DFT results

[r²SCAN+rVV10, from the optical spectrum] KTh2Se4S2 (space group Immm): plasma frequency of the Drude term = 4.22 eV
[r²SCAN] Ba2HgBr6 (space group R-3): ρ = 5.15 g/cc, decomposition energy ΔEd (compound minus competing phases) = 85 meV/atom, cohesive energy = 3.19 eV/atom